Calculated properties

[LAK on r2SCAN geometries] non-crystalline InGaZnO4 formed by cooling at 3 kelvin per picosecond, In atom (bonded to 6 O at 2.01 to 2.29 Å), no defects, quench #8 (remark: such values missed their lab check, which had only other elements; a learned potential made the glass): C_Q (e²qQ/h) of ¹¹⁵In = -303 MHz
[LAK on r2SCAN geometries] amorphous phase of In-Ga-Zn-O with 3:1:1 cation stoichiometry, In atom (bonded to 6 O; 3.22 Å from the defect) at interstitial H (charge +1; as a hydroxyl; nearest metals In at 2.6 Å, In at 2.6 Å, In at 2.8 Å, In at 2.9 Å and In at 3.1 Å) (remark: such values missed their lab check, which had only other elements; a learned potential made the glass): C_Q (e²qQ/h) of ¹¹⁵In = 250 MHz